Q: What does r2SCAN+U give for CaCoF$_4$ (I4$_1$/a, no. 88)?
A: The ⟨μ$_{spin}$(Co)⟩ including induced moments is 3 μB.

Q: What does r2SCAN meta-GGA give for CsFeIrO$_6$ (P312, no. 149)?
A: The ⟨μ$_{spin}$(Fe)⟩ including induced moments is 2.62 μB.

Q: What does r2SCAN+U+rVV10 give for Ag$_2$CoCl$_4$ (I$\bar{4}$2m, no. 121)?
A: The ⟨μ$_{spin}$(Co)⟩ including induced moments is 3 μB.

Task: estimate the r2SCAN meta-GGA result for BaGd$_2$Si$_3$O$_{10}$ (P2$_1$/m, no. 11).
Answer: ⟨μ$_{spin}$(Gd)⟩ including induced moments 7 μB

Q: What does r2SCAN meta-GGA give for CuAl$_2$O$_4$ spinel?
A: The ⟨μ$_{spin}$(Cu)⟩ including induced moments is 0.99 μB.

Task: estimate the r2SCAN+U result for Sr4CoFeO8 (Cmmm).
Answer: ⟨μ$_{spin}$(Co)⟩ including induced moments 3.9 μB and ⟨μ$_{spin}$(Fe)⟩ including induced moments 3.1 μB

Q: What does r2SCAN+U+rVV10 give for (VO)2(SeO3)2·5H2O (C2/c)?
A: The ⟨μ$_{spin}$(V)⟩ including induced moments is 1 μB.

Task: estimate the r2SCAN+U result for monoclinic Sr2CoMoO6 (P2_1/c).
Answer: ⟨μ$_{spin}$(Co)⟩ including induced moments 3 μB

Q: What does r2SCAN meta-GGA give for MnGa2S4 (P-42m)?
A: The ⟨μ$_{spin}$(Mn)⟩ including induced moments is 5 μB.

Q: What does r2SCAN+U give for CsFeAsF$_6$ (C2, no. 5)?
A: The ⟨μ$_{spin}$(Fe)⟩ including induced moments is 4 μB.

Q: What does r2SCAN meta-GGA give for Hf$_3$Fe$_4$P$_4$ (Immm, no. 71)?
A: The ⟨μ$_{spin}$(Fe)⟩ including induced moments is 1.97 μB.

Q: What does r2SCAN meta-GGA give for YbReO$_3$ (Pnma, no. 62)?
A: The ⟨μ$_{spin}$(Re)⟩ including induced moments is 2.5 μB.

Task: estimate the r2SCAN meta-GGA result for Ti$_2$V$_2$Zn (I4/mmm, no. 139) (remark: With all its spins parallel, the crystal lies 18 meV per spin above this order in r2SCAN, which is far less than in the model. So its spins don't follow the model, and none of these values can be relied on).
Answer: ⟨μ$_{spin}$(V)⟩ including induced moments 1.26 μB

Task: estimate the r2SCAN meta-GGA result for Ba$_3$LaNb$_2$O$_9$ (P$\bar{3}$m1, no. 164).
Answer: ⟨μ$_{spin}$(Nb)⟩ including induced moments 0.12 μB

Q: What does r2SCAN+U give for Ni$_2$MnSbO$_6$ (P1, no. 1)?
A: The ⟨μ$_{spin}$(Mn)⟩ including induced moments is 4 μB.

Q: What does r2SCAN+rVV10 give for GdBr2Cl (C2/m)?
A: The ⟨μ$_{spin}$(Gd)⟩ including induced moments is 7 μB.

Task: estimate the r2SCAN+U result for Nd$_2$CoPtO$_6$ (P2$_1$/c, no. 14) (remark: Some of its fitted couplings may be false, so none of these values can be relied on).
Answer: ⟨μ$_{spin}$(Co)⟩ including induced moments 3 μB

Q: What does r2SCAN meta-GGA give for FeAl$_2$S$_4$ (I$\bar{4}$2m, no. 121)?
A: The ⟨μ$_{spin}$(Fe)⟩ including induced moments is 4 μB.

Q: What does r2SCAN+U give for GdMnGe2O7 (Cmme)?
A: The ⟨μ$_{spin}$(Gd)⟩ including induced moments is 7 μB and the ⟨μ$_{spin}$(Mn)⟩ including induced moments is 4 μB.

Task: estimate the r2SCAN+U result for BiCrGeO$_6$ (P4$_2$nm, no. 102).
Answer: ⟨μ$_{spin}$(Cr)⟩ including induced moments 3 μB

Q: What does r2SCAN+U give for Fr$_2$RbMnO$_4$ (Imm2, no. 44)?
A: The ⟨μ$_{spin}$(Mn)⟩ including induced moments is 2 μB.

Q: What does r2SCAN+U give for SrEuAsBr (R3m)?
A: The ⟨μ$_{spin}$(Eu)⟩ including induced moments is 6.98 μB.

Q: What does r2SCAN+rVV10 give for C12H14CoF2N2O8 (C2/m)?
A: The ⟨μ$_{spin}$(Co)⟩ including induced moments is 3 μB.

Task: estimate the r2SCAN meta-GGA result for CrNi$_2$Ir (Pmm2, no. 25).
Answer: ⟨μ$_{spin}$(Cr)⟩ including induced moments 1.38 μB